Calculated properties

Q: What does GGA-PBEsol give for CoNi7 (Fm-3m)?
A: The magnetic moment is 0.75 μB per atom.